Simulation summary

formula & symmetry & case & theory & result & expt. \\
\hline
NaCuMnTeSe & No. 156 & m/n superlattice, m = 3, n = 3 & HSE06 & density 4.847 g/cc; avg. NN distance r$_{NN}$ 2.713 angstrom; unit-cell edge length a 4.291 angstrom; unit-cell edge length c 22.44 angstrom; mean nearest-neighbour (NN) distance of tellurium for a coordination number of 4 2.691 angstrom; mean nearest-neighbour (NN) distance of selenium for a coordination number of 4 2.607 angstrom & - \\
Cr$_{6}$CuPt & No. 115 & m/n superlattice, m = 2, n = 2 & PBEsol & density 10.04 g/cc; avg. NN distance r$_{NN}$ 2.270 angstrom; unit-cell edge length a 4.548 angstrom; unit-cell edge length c 9.124 angstrom; mean nearest-neighbour (NN) distance of platinum for a coordination number of 12 2.576 angstrom; mean nearest-neighbour (NN) distance of copper for a coordination number of 12 2.515 angstrom & - \\
ordered La$_{2}$Se$_{1.5}$S$_{1.5}$ & No. 6 & m/n superlattice, m = 1, n = 1 & PBEsol & density 5.327 g/cc; avg. NN distance r$_{NN}$ 2.870 angstrom; unit-cell edge length a 8.047 angstrom; unit-cell edge length b 4.152 angstrom; unit-cell edge length c 8.304 angstrom; angle β between the conventional lattice vectors a and c 92.89 degrees & - \\
TlInSb$_{4}$ & No. 191 & m/n superlattice, m = 2, n = 2 & r²SCAN & density 7.830 g/cc & - \\
BaSrAu$_{2}$As$_{2}$ & No. 187 & m/n superlattice, m = 2, n = 2 & r²SCAN & density 8.140 g/cc; avg. NN distance r$_{NN}$ 2.877 angstrom; unit-cell edge length a 4.529 angstrom; unit-cell edge length c 17.66 angstrom; mean nearest-neighbour (NN) distance of strontium for a coordination number of 12 3.361 angstrom; mean nearest-neighbour (NN) distance of barium for a coordination number of 12 3.485 angstrom & - \\
strontium oxide (SrO) & No. 194 & - & HSE06 & density 5.104 g/cc; avg. NN distance r$_{NN}$ 2.567 angstrom; unit-cell edge length a 3.545 angstrom; unit-cell edge length c 6.196 angstrom; mean nearest-neighbour (NN) distance of strontium for a coordination number of 6 2.567 angstrom & SrO (rock salt, Fm-3m): density 5.009 g/cm³ (polycrystal) \\
RbInAsH & P63mc & - & HSE06 & density 4.311 g/cc; avg. NN distance r$_{NN}$ 2.286 angstrom; unit-cell edge length a 4.346 angstrom; unit-cell edge length c 13.01 angstrom; average In nearest-neighbor distance 1.828 angstrom & - \\
Fe$_{2}$GaGe & No. 225 & - & PBEsol & density 9.048 g/cc; avg. NN distance r$_{NN}$ 2.474 angstrom; unit-cell edge length a 5.713 angstrom; mean nearest-neighbour (NN) distance of iron for a coordination number of 8 2.474 angstrom & - \\
Hf2O & P-3m1 & - & r²SCAN & density 13.62 g/cc; avg. NN distance r$_{NN}$ 2.298 angstrom; unit-cell edge length a 3.197 angstrom; unit-cell edge length c 5.137 angstrom; mean nearest-neighbour (NN) distance of hafnium for a coordination number of 3 2.298 angstrom & - \\
Mg2YLuAu4Zn4 & P2/c & 2 + 2 superlattice & r²SCAN & density 10.12 g/cc; avg. NN distance r$_{NN}$ 2.711 angstrom; unit-cell edge length a 6.493 angstrom; unit-cell edge length b 8.936 angstrom; unit-cell edge length c 7.700 angstrom; angle β between the conventional lattice vectors a and c 90.04 degrees & - \\
SrAuPb2 & Cmcm & - & r²SCAN & density 9.467 g/cc; avg. NN distance r$_{NN}$ 3.017 angstrom; unit-cell edge length a 4.832 angstrom; unit-cell edge length b 20.86 angstrom; unit-cell edge length c 4.867 angstrom; mean nearest-neighbour (NN) distance of lead for a coordination number of 3 2.903 angstrom & - \\
AgCuAlGaSe$_{2}$Te$_{2}$ & No. 3 & m/n superlattice, m = 2, n = 2 & HSE06 & density 5.367 g/cc; avg. NN distance r$_{NN}$ 2.515 angstrom; unit-cell edge length a 5.980 angstrom; unit-cell edge length b 11.58 angstrom; unit-cell edge length c 6.087 angstrom; angle β between the conventional lattice vectors a and c 90.40 degrees & - \\
RuCoCuGa & No. 99 & - & PBEsol & density 10.04 g/cc; avg. NN distance r$_{NN}$ 2.482 angstrom; unit-cell edge length a 2.926 angstrom; unit-cell edge length c 5.663 angstrom; mean nearest-neighbour (NN) distance of gallium for a coordination number of 14 2.677 angstrom & - \\
Pb2HfZrO6 & Amm2 & 1 + 1 superlattice & r²SCAN & density 8.975 g/cc; avg. NN distance r$_{NN}$ 2.097 angstrom; unit-cell edge length a 8.251 angstrom; unit-cell edge length b 5.860 angstrom; unit-cell edge length c 5.970 angstrom; mean nearest-neighbour (NN) distance of hafnium for a coordination number of 6 2.088 angstrom & - \\
La$_{2}$ZrTiGe$_{2}$ & No. 115 & - & r²SCAN & density 6.348 g/cc; avg. NN distance r$_{NN}$ 2.933 angstrom; unit-cell edge length a 4.239 angstrom; unit-cell edge length c 8.184 angstrom; mean nearest-neighbour (NN) distance of germanium for a coordination number of 4 2.818 angstrom & - \\
VWIr$_{4}$ & No. 13 & m/n superlattice, m = 2, n = 2 & r²SCAN & density 19.48 g/cc; avg. NN distance r$_{NN}$ 2.647 angstrom; unit-cell edge length a 6.512 angstrom; unit-cell edge length b 5.469 angstrom; unit-cell edge length c 9.927 angstrom; angle β between the conventional lattice vectors a and c 104.5 degrees & - \\
TaVPd & No. 11 & m/n superlattice, m = 2, n = 2 & r²SCAN & density 12.09 g/cc; avg. NN distance r$_{NN}$ 2.625 angstrom; unit-cell edge length a 6.389 angstrom; unit-cell edge length b 3.149 angstrom; unit-cell edge length c 9.237 angstrom; angle β between the conventional lattice vectors a and c 90.22 degrees & - \\
WIr$_{2}$Pt$_{2}$ & No. 85 & m/n superlattice, m = 2, n = 2 & r²SCAN & density 21.29 g/cc; avg. NN distance r$_{NN}$ 2.697 angstrom; unit-cell edge length a 6.195 angstrom; unit-cell edge length c 7.791 angstrom; mean nearest-neighbour (NN) distance of platinum for a coordination number of 12 2.792 angstrom; mean nearest-neighbour (NN) distance of iridium for a coordination number of 12 2.746 angstrom & - \\
VZnAl2 & I-4m2 & - & r²SCAN & density 4.990 g/cc; avg. NN distance r$_{NN}$ 2.592 angstrom; unit-cell edge length a 3.666 angstrom; unit-cell edge length c 8.434 angstrom; mean nearest-neighbour (NN) distance of aluminum for a coordination number of 12 2.726 angstrom & - \\
V4InGaC2 & P-6m2 & 1 + 1 superlattice & r²SCAN & density 6.824 g/cc; avg. NN distance r$_{NN}$ 2.216 angstrom; unit-cell edge length a 2.968 angstrom; unit-cell edge length c 13.15 angstrom; mean nearest-neighbour (NN) distance of gallium for a coordination number of 12 2.831 angstrom; mean nearest-neighbour (NN) distance of indium for a coordination number of 12 2.937 angstrom & - \\
Cu$_{2}$AuGaSe$_{2}$S$_{2}$ & No. 111 & m/n superlattice, m = 2, n = 2 & r²SCAN & density 6.207 g/cc; avg. NN distance r$_{NN}$ 2.337 angstrom; unit-cell edge length a 5.516 angstrom; unit-cell edge length c 10.83 angstrom; mean nearest-neighbour (NN) distance of selenium for a coordination number of 4 2.437 angstrom; mean nearest-neighbour (NN) distance of sulfur for a coordination number of 4 2.318 angstrom & - \\
ordered Zr$_{0.5}$Ti$_{0.5}$O$_{2}$ & No. 51 & m/n superlattice, m = 2, n = 2 & HSE06 & density 4.858 g/cc; avg. NN distance r$_{NN}$ 2.004 angstrom; unit-cell edge length a 6.697 angstrom; unit-cell edge length b 3.113 angstrom; unit-cell edge length c 13.32 angstrom; mean nearest-neighbour (NN) distance of titanium for a coordination number of 6 2.002 angstrom & Zr0.5Ti0.5O2 (orthorhombic, Pbcn): density 5.15 g/cm³ (theoretical density from unit cell) \\
PdTeSe & No. 164 & m/n superlattice, m = 2, n = 2 & r²SCAN+D3(BJ) & density 7.840 g/cc; avg. NN distance r$_{NN}$ 2.606 angstrom; unit-cell edge length a 3.912 angstrom; unit-cell edge length c 10.00 angstrom; mean nearest-neighbour (NN) distance of tellurium for a coordination number of 3 2.650 angstrom; mean nearest-neighbour (NN) distance of selenium for a coordination number of 3 2.584 angstrom & - \\
LiScS$_{2}$ & No. 156 & - & r²SCAN & density 2.640 g/cc; avg. NN distance r$_{NN}$ 2.596 angstrom; unit-cell edge length a 3.680 angstrom; unit-cell edge length c 12.45 angstrom; mean nearest-neighbour (NN) distance of lithium for a coordination number of 6 2.687 angstrom & - \\